Compound; Space group; Case; Theory; Remark; Result
YFBr2; Immm; freestanding sheet, 4-layer; vdW-DF2; -; valence band maximum below the vacuum level 7.68 eV
MgInAlSe4; I-4; aluminum-site germanium, 1 out of 8; RS-DDH; -; "theoretical maximum gap around the Fermi energy 1.697 eV; theoretical gap between the highest occupied and lowest unoccupied levels 1.008 eV; total magnetic moment per cell 1 Bohr magnetons; largest on-site spin moment 0.151 Bohr magnetons"
Ta2Ru5As; Pbam; (100) face, d_slab = 13.5 Å; r²SCAN+D3(BJ)-ATM; -; specific surface energy 2.98 J/m²
AgCu4; C2/m; (001) face, d_slab = 12.4 Å; r²SCAN+D3(BJ)-ATM; -; specific surface energy 2.01 J/m²
SrCF; C2/m; (010) surface, 8.1 Å film; hybrid DFT (HSE06); -; "mean distance to the closest neighbouring atom 2.008 Å; geometric slab thickness excluding atomic radii 6.211 Å; minimum nearest-neighbour distance 1.245 Å"
Y3Co2Sn3; C2/m; (010) surface, 6.5 Å film; HSE12s; -; theoretical band gap Eg 0.00 eV
Ru6CoAg; P4/mmm; cobalt-site gold, 1 out of 4; hybrid DFT (HSE06); -; density of states N(E) averaged over approximately EF ± 0.4 eV 0.862 states/eV per atom
Ti6PdIn; Pm-3; Pt substituting for Pd, 1 in 4; rVV10; -; substitution energy -1.17 eV
ZrTaC2; P4/nmm; (001) face, d_slab = 9.1 Å; HLE17; doubtful: the run may have ended in a false, metastable or unconverged electronic or spin state; vacuum work function 3.94 eV
CrSCl; Pmmn; sheet, 2 layers; LDA+U; -; magnetic moment per atom 1.00 μB/atom
TaNb2Ge6; C222; tantalum-site tin, 1 out of 4; DFT (PBEsol); -; substitution energy 3.73 eV
AuCu4; I4/m; (110) surface, 16.5 Å film; r²SCAN+SOC; -; vacuum work function 4.29 eV